Simulation summary

| Compound | Symmetry | System | Theory | Remark | Result |
|---|---|---|---|---|---|
| trigonal TiPtS<sub>2</sub>Se<sub>2</sub> | #164 | P = 6 GPa | GFN1-xTB (tight binding) | doubtful: it relaxed to a cell whose proportions differ from the given one's by over 8% | frequency of the lowest Γ-point optical mode (negative values denote imaginary frequencies) 45.40 1/cm |
| tetragonal Co<sub>2</sub>PtAl<sub>3</sub> | #123 | - | HSE06 | - | calculated bandgap 0.00 eV |
| tetragonal MoNb<sub>2</sub>Si<sub>2</sub> | #127 | - | PBEsol | - | bulk modulus K 219 GPa |
| hexagonal FrScSe<sub>2</sub> | #194 | - | PBEsol | - | frequency of the lowest Γ-point optical mode (negative values denote imaginary frequencies) 36.46 1/cm; average electronic part of the relative permittivity 7.224; orientationally averaged refractive index in the long-wavelength limit 2.688; refractive index difference n<sub>e</sub> − n<sub>o</sub> -0.209 |